Computed values

Within r2SCAN with HSE06's shift, amorphous (Al2O3)0.333(TiO2)0.667 (remark: a learned potential made the glass) is found to have a calculated optical band gap (Tauc) of 4.129 eV and a refractive index n at λ = 633 nm of 2.106.

amorphous (Ta2O5)0.396(SiO2)0.313(Al2O3)0.097(TiO2)0.194 was studied in r2SCAN with HSE06's shift (remark: a learned potential made the glass), where its calculated optical band gap (Tauc) equals 4.578 eV and its refractive index n at λ = 633 nm equals 1.940.

amorphous (Ta2O5)0.342(SiO2)0.658 was studied in r2SCAN with HSE06's shift (remark: a learned potential made the glass), where its calculated optical band gap (Tauc) equals 5.050 eV and its refractive index n at λ = 633 nm equals 1.762.

amorphous Ge8Sb31Te31Se30 was studied in r2SCAN with HSE06's shift (remark: a learned potential made the glass; this method failed a lab check: Tauc gap, between like materials), where its calculated optical band gap (Tauc) equals 0.950 eV.

Within r2SCAN with HSE06's shift, amorphous Ge36As33Se31 (remark: a learned potential made the glass; this method failed a lab check: Tauc gap, between like materials) is found to have a calculated optical band gap (Tauc) of 0.681 eV.

amorphous (TiO2)0.509(SiO2)0.335(Ta2O5)0.156 was studied in r2SCAN with HSE06's shift (remark: a learned potential made the glass), where its calculated optical band gap (Tauc) equals 4.399 eV and its refractive index n at λ = 633 nm equals 2.021.

Within r2SCAN with HSE06's shift, amorphous Ge33Te10Se57 (remark: a learned potential made the glass; this method failed a lab check: Tauc gap, between like materials) is found to have a calculated optical band gap (Tauc) of 1.271 eV.

Within r2SCAN with HSE06's shift, amorphous Si63Sr37 oxide (remark: a learned potential made the glass) is found to have a calculated optical band gap (Tauc) of 6.087 eV and a refractive index n at λ = 633 nm of 1.604.

amorphous Si46Sr25B22Mg7 oxynitride with 42% N was studied in r2SCAN with HSE06's shift (remark: a learned potential made the glass), where its calculated optical band gap (Tauc) equals 4.910 eV and its refractive index n at λ = 633 nm equals 1.753.

Within r2SCAN with HSE06's shift, amorphous (GeO2)0.697(TiO2)0.154(ZrO2)0.123(Ta2O5)0.026 (remark: a learned potential made the glass) is found to have a calculated optical band gap (Tauc) of 4.888 eV and a refractive index n at λ = 633 nm of 1.790.

amorphous (Ta2O5)0.462(Y2O3)0.248(ZrO2)0.291 was studied in r2SCAN with HSE06's shift (remark: a learned potential made the glass), where its calculated optical band gap (Tauc) equals 4.943 eV and its refractive index n at λ = 633 nm equals 2.099.

Within r2SCAN with HSE06's shift, amorphous Ge33As27Te22Se18 (remark: a learned potential made the glass; this method failed a lab check: Tauc gap, between like materials) is found to have a calculated optical band gap (Tauc) of 0.687 eV.